ordered Zn0.5Cd0.5Al2Se4 in C2 was studied in r²SCAN+rVV10 (remark: doubtful), where its mh* (harmonic average over directions) equals 0.573 m_e. TiWN2 in R-3m (at 6 GPa) was studied in DFT (PBE), where its average volume per atom equals 9.7 Å³ per atom.